{"compound": "bare In0.5Ga0.5As(110)", "system": "etch step COF2(g) → COF (on 1 As) + F (on 1 In) (COF2 breaking its C-F bond), 1.46 nm² cell", "method": "r2SCAN+rVV10", "remark": "the alloy is an ordered stand-in; charges from the smooth valence density", "q_Bader summed over the atoms from the gas (adsorbed product state) [e]": -1.11}
{"compound": "α-quartz SiO2(10-10) at 7.6 vicinal silanol groups/nm²", "system": "etch step (*O)2SiF2 + HCl(g) → (*O)SiClF2 + *OH (HCl breaking the Si-O back bond; once the site has reacted with 1 HF), lateral cell size: 1.31 nm²", "method": "r2SCAN+rVV10", "remark": "charges from the smooth valence density", "net charge of the gas-derived atoms at the transition state from Bader analysis [e]": -0.04, "q_Bader summed over the atoms from the gas (adsorbed product state) [e]": -0.02}
{"compound": "adsorbate-free hexagonal La2O3(0001)", "system": "etch step CH2F2(g) → CH2F (on 1 La and 1 O) + F (on 3 La), with the surface's La-O formed (CH2F2 breaking its C-F bond), lateral cell size: 1.20 nm²", "method": "r2SCAN+rVV10", "remark": "charges from the smooth valence density", "net charge of the gas-derived atoms at the transition state from Bader analysis [e]": -0.23, "q_Bader summed over the atoms from the gas (adsorbed product state) [e]": -0.30}
{"compound": "monolayer MoS2 with one in 16 top-layer S atoms missing", "system": "etch step XeF2(g) → F (held as an anion, near the surface but with no covalent bond to it) + F (on 3 Mo) + Xe (near the surface, with no covalent bond to it) (XeF2 breaking its Xe-F bond), lateral cell size: 1.40 nm²", "method": "r2SCAN+rVV10", "remark": "charges from the smooth valence density", "q_Bader summed over the atoms from the gas (adsorbed product state) [e]": -0.91}
{"compound": "bare monoclinic ZrO2(001) slab", "system": "etch step *ZrF3 + HF(g) → *ZrF3-F + H (on 1 F) (HF splitting its H-F bond; once the site has reacted with 3 HF), lateral cell size: 1.07 nm²", "method": "r2SCAN+rVV10", "remark": "the surface is metastable, as it has a lower form; charges from the smooth valence density", "net charge of the gas-derived atoms at the transition state from Bader analysis [e]": -0.03}
{"compound": "clean bixbyite In2O3(111) surface", "system": "etch step F2(g) → F (on 1 In and 1 O) + F (on 2 In), with the surface's In-O parted (F2 breaking its F-F bond), lateral cell size: 1.78 nm²", "method": "r2SCAN+rVV10", "remark": "charges from the smooth valence density", "q_Bader summed over the atoms from the gas (adsorbed product state) [e]": -1.07}
{"compound": "clean InP(001)-2×4 with mixed dimers", "system": "reaction H2Se(g) → SeH* + H* (dissociative adsorption; SeH goes to the In atom and H to the P atom) at the two atoms of one dimer (bare In and bare P), computational cell spanning 2.77 nm^2", "method": "r2SCAN+rVV10", "remark": "charges from the smooth valence density", "TS Bader charge summed over the atoms from the gas [e]": -0.08, "total atomic charge from Bader analysis of the atoms that came from the gas, products adsorbed [e]": -0.86}
{"compound": "clean rutile-type SnO2(110)", "system": "etch step NF3(g) → 2 F (each on 1 Sn) + NF (on 1 O) (NF3 breaking its N-F bond), lateral cell size: 1.29 nm²", "method": "r2SCAN+rVV10", "remark": "sensitive to the slab's thickness; charges from the smooth valence density", "net charge of the gas-derived atoms at the transition state from Bader analysis [e]": -0.04, "q_Bader summed over the atoms from the gas (adsorbed product state) [e]": -0.78}
{"compound": "unpassivated GaSb(110) surface", "system": "etch step *GaBr + HBr(g) → *GaBr-Br + H (on 1 Sb), where Br is shared with Ga (HBr splitting its H-Br bond; once the site has reacted with 1 HBr), lateral cell size: 1.58 nm²", "method": "r2SCAN+rVV10", "remark": "the molecule first splits at other atoms; the saddle covers only a later part of the step; charges from the smooth valence density", "net charge of the gas-derived atoms at the transition state from Bader analysis [e]": -0.84}
{"compound": "amorphous Al2O3 with 7.2 F per nm²", "system": "etch step HBr(g) → Br (on 1 Al) + H (on 1 O), with the surface's O-Al and O-Al parted (HBr splitting its H-Br bond, starting over Al and O), 1.11 nm² cell", "method": "r2SCAN+rVV10", "remark": "one patch of a glass that a learned potential made; the surface is metastable, as it has a lower form; charges from the smooth valence density", "net charge of the gas-derived atoms at the transition state from Bader analysis [e]": -0.06}
{"compound": "unpassivated MgO(100) surface", "system": "etch step CCl4(g) → CCl3 (on 2 Mg) + Cl (on 2 Mg), where the CCl3 is held only through its Cl, with no bond from its C to the surface (CCl4 breaking its C-Cl bond), lateral cell size: 1.41 nm²", "method": "r2SCAN+rVV10", "remark": "a far lower form of the product probably exists; charges from the smooth valence density", "q_Bader summed over the atoms from the gas (adsorbed product state) [e]": -0.53}
{"compound": "monolayer WSe2", "system": "etch step Cl2(g) → Cl (held as an anion, near the surface but with no covalent bond to it) + Cl (on 1 Se) (Cl2 breaking its Cl-Cl bond), lateral cell size: 1.51 nm²", "method": "r2SCAN+rVV10", "remark": "charges from the smooth valence density", "net charge of the gas-derived atoms at the transition state from Bader analysis [e]": -0.83, "q_Bader summed over the atoms from the gas (adsorbed product state) [e]": -0.89}